Calculated properties

compound & space group & case & method & remark & result \\
\hline
ZrCoGa & Imma & - & r²SCAN & - & shear modulus 70 GPa; Young's modulus 178 GPa \\
Li9BaPd3 & C2/m & - & r²SCAN & - & bulk modulus 30 GPa \\
In16O21(BO3) & P1 & spin-restricted & r²SCAN & - & volume 13.3 Å³ per atom \\
CuGeAsS & R3m & - & HSE06+D3 & - & volume 19.4 Å³ per atom \\
YNi4As2 & P4_2/mnm & - & r²SCAN & - & volume 13.9 Å³ per atom \\
CoZr6Cl15 & Im-3m & (1 0 0) facet & the study of adsorption in HSE06 (starting from r²SCAN+rVV10's structures) & - & adsorption energy of CO by HSE06 -0.38 eV \\
1T-hafnium(IV) selenide & P-3m1 & (0001) facet & r²SCAN+D4 & - & ionization energy 5.89 eV \\
Hg2In2Te & R-3m & (0001) facet & r²SCAN+rVV10 & - & work function 3.96 eV \\
Ti5Al2C3 & R-3m & - & HSE & - & calculated band gap 0.00 eV \\
Sc5Ru3 & P6_3/mcm & - & r²SCAN & - & bulk modulus 105 GPa \\
Bi2CdO4 & I4_1/amd & - & HSE & - & calculated band gap 4.07 eV \\
wurtzite GaN & P63mc & Cr on Ga's site & the study of a defect (r²SCAN, against HSE06's band edges) & - & defect's formation energy in mid-gap, under the growth that favours it 0.88 eV \\
Pd8Ga2Te & P4/mmm & (1 0 1) facet & r²SCAN & - & surface energy 1.22 J/m² \\
Sc2Mg4Co & I4/mmm & - & r²SCAN & - & volume 20.8 Å³ per atom \\
MgCdSi2P4 & I-4 & (110) surface & r²SCAN & - & surface energy 0.86 J/m² \\
Rb2WF6 & P-3m1 & - & r²SCAN+U & the magnetic order is undecided & largest atomic moment 0.95 μB; magnetisation 0.15 T; lead of parallel spins over the best other order 0.0 meV per magnetic atom \\